First-principles data

[HSE06] Nb₂AlScO₈ in Cm, Vac_O⁰ center (site 3 of 8), 36-atom cell: computed maximum bandgap in the neighbourhood of the Fermi energy = 3.623 eV, computed electronic gap between occupied and empty levels = 1.389 eV, M_tot per cell = 2 Bohr magnetons
[r2SCAN+SOC] Al₃AgY₄ in P4/mmm, (110) slab, 12.6 Å film: DOS near EF (about ±0.2 eV) = 0.642 states/eV per atom
[PBEsol+DMFT] rhombohedral AlBiO₃ in R3c, Fe_Al center, 1 in 8: largest screened d-shell local moment in the paramagnetic phase = 4.695 Bohr magnetons, largest equal-time local magnetic moment of any d shell = 4.722 Bohr magnetons
[r²SCAN] AlAg₃ in P-6m2, (11-20) slab, 7.2 Å film: surface energy γ = 1.07 J m-2
[r2SCAN+SOC] triclinic IrTe₂ in P-1, Sb_Te center (site 3 of 5), 1 in 30: DOS near EF (about ±0.4 eV) = 0.397 states/eV per atom
[SCAN] Ba₄SbTe₂Br in I4/mmm, (100) slab, 3.4 Å film: IP = 3.14 eV
[r2SCAN+rVV10] Ni₂CoFe in P-3m1 (remark: doubtful: it includes the strain energy of another functional's geometry): formation energy per atom = 0.00 eV atom⁻¹
[SevenNet-0 (machine-learned potential)] AgCaSr in I4mm: volume = 34.4 Å^3/atom